First-principles data

Within PBEsol, trigonal HfV2SiC4 in P3m1 is found to have a lowest ω_opt(Γ) (< 0 if imaginary) of 71.94 cm⁻¹.
Within OFR2, tetragonal Cs2SrH4 in I4/mmm is found to have an electron band mass of 0.73 m_e.